Crystal; Symmetry; System; Method; Result
orthorhombic Ni₃Co₄FeB₄; Amm2, #38; point defect Ru_Co (next to 4 B, 2 Co and 9 Ni), 1 out of 12; r²SCAN+rVV10; "DOS within ~0.4 eV of EF 0.643 states/eV per atom; spin polarisation in the vicinity of the Fermi level -47.95 %; total spin magnetic moment of the cell 24.77 μ_B; largest single-site spin moment (m_max) 2.719 μ_B"
L10 AuCu; P4/mmm; Er substituting for Au, 1 in 16; DFT-PBEsol; "DOS within ~0.4 eV of EF 0.482 states/eV per atom; spin polarisation in the vicinity of the Fermi level -35.47 %; total spin magnetic moment of the cell 2.612 μ_B; largest single-site spin moment (m_max) 2.576 μ_B"
monoclinic SnNb₅; C2/m, #12; point defect Sb_Sn, 1 out of 4; DFT (r2SCAN); DOS within ~0.4 eV of EF 0.802 states/eV per atom
SrAgAl3Ga3; P4mm; -; rMS-RPBEl; "DOS within ~0.4 eV of EF 0.265 states/eV per atom; ΔE_mix vs. P4/mmm SrAgAl₆ and P4/mmm SrAgGa₆ -10.95 meV/atom"
orthorhombic Y₄AsSb₃; Cmmm, #65; -; hybrid DFT (HSE06); DOS within ~0.4 eV of EF 0.094 states/eV per atom
tetragonal GaAu₄Ba₂Ge₃; P4̄m2, #115; -; hybrid DFT (HSE06); DOS within ~0.4 eV of EF 0.396 states/eV per atom
La4AsPSe2; C2; -; DFT (r2SCAN); "DOS within ~0.4 eV of EF 0.406 states/eV per atom; ΔE_mix vs. C2/c La₂AsSe and C2/c La₂PSe 1.698 meV/atom"
cubic GaNi₄Zr; F4̄3m, #216; point defect V_Ni⁰, supercell of 24 atoms; AM05; DOS within ~0.4 eV of EF 0.832 states/eV per atom
trigonal Pt₅S₃Se₅Te₂; P3m1, #156; point defect Bi_Se (site 5 of 5), 20% Bi doping; DFT (LDA); DOS within ~0.4 eV of EF 0.312 states/eV per atom
orthorhombic Ru₅Y₆Mg; Immm, #71; -; DFT-PBEsol; "DOS within ~0.4 eV of EF 0.640 states/eV per atom; isotropic shear modulus μ (Hill approximation) 43.93 GPa; Young's modulus (Voigt–Reuss–Hill average) 115.9 GPa; Poisson's ratio (Voigt–Reuss–Hill average) 0.319; isotropic aggregate VP 4.713 km/s; polycrystalline shear wave velocity 2.429 km/s"
ZrTaV2Ge2; P4mm; -; optB86b-vdW; DOS within ~0.4 eV of EF 0.509 states/eV per atom
orthorhombic PdLaMg₂; Cmcm, #63; point defect Pb_Mg, 1 out of 12; hybrid DFT (HSE06); DOS within ~0.4 eV of EF 0.439 states/eV per atom
tetragonal AlCu₂Ta; P4/mmm, #123; -; SOGGA11; DOS within ~0.4 eV of EF 0.506 states/eV per atom
rhombohedral Ag₄Pt₃; R3, #146; point defect Au_Ag (site 1 of 2), 1 out of 16; WC; DOS within ~0.4 eV of EF 0.677 states/eV per atom
tetragonal GaCa₅Ge₂; I4/mcm, #140; point defect Sb_Ge, 1 out of 8; HSE12s; DOS within ~0.4 eV of EF 0.478 states/eV per atom
damiaoite (In₂Pt); -; point defect Sn_Pt, 1 out of 8; DFT-PBEsol; DOS within ~0.4 eV of EF 0.371 states/eV per atom